Calculated properties

Compound & Case & Functional & Remark & Result \\
\hline
gaseous GaBr3(NCMe) & name: (acetonitrile)tribromogallium & ωB97M-V without VV10//ωB97X-D3(BJ) & - & dipole moment 9.36 D \\
gaseous MoCl & - & PBE0-D3(BJ) & - & dipole moment 4.49 D; HOMO energy -6.09 eV; theoretical HOMO-LUMO gap 3.47 eV; zero-point energy 2.2 kJ/mol; standard entropy at 298 K 259 J/(mol K); harmonic wavenumber of the strongest infrared band 373 cm-1 \\
gaseous LaH3 & - & PBE0-D3(BJ) & - & dipole moment 4.40 D; HOMO energy -6.70 eV; theoretical HOMO-LUMO gap 4.85 eV; zero-point energy 32.3 kJ/mol; standard entropy at 298 K 248 J/(mol K); harmonic wavenumber of the strongest infrared band 1326 cm-1 \\
gaseous CHCl & name: chloromethylene & ωB97M-V without VV10//ωB97X-D3(BJ) & a ground state's spin is unsure & dipole moment 1.58 D; mean static electronic polarizability 4.34 Å³ \\
gaseous BCl2(OPh) & name: dichloro(phenoxy)borane & ωB97M-V without VV10//ωB97X-D3(BJ) & - & dipole moment 2.23 D \\
an isolated pair of neutral Co and In atoms & lowest electronic state found, positive if the In end is positive & scalar-relativistic r²SCAN & - & dipole moment (0.3 Å apart) 1.60 D; dipole moment (0.35 Å apart) 0.86 D; dipole moment (0.4 Å apart) 1.83 D; dipole moment (0.45 Å apart) 0.89 D; dipole moment (0.5 Å apart) 1.39 D; dipole moment (0.6 Å apart) 1.69 D \\
Ga–Pt pair (neutral atoms, isolated) & most stable electronic state found, plus sign indicates excess positive charge on the Pt side & scalar-relativistic r²SCAN & - & dipole moment (0.8 Å apart) -1.19 D; dipole moment (0.9 Å apart) -0.70 D; dipole moment (1 Å apart) -0.25 D; dipole moment (1.1 Å apart) -1.35 D; dipole moment (1.2 Å apart) -0.97 D; dipole moment (1.3 Å apart) -0.90 D \\
Xe–W pair (neutral atoms, isolated) & most stable electronic state found, plus sign indicates excess positive charge on the W side & scalar-relativistic r²SCAN & - & dipole moment (2.6 Å apart) -2.68 D; dipole moment (2.8 Å apart) -2.21 D; dipole moment (3 Å apart) -1.75 D; dipole moment (3.25 Å apart) -1.24 D \\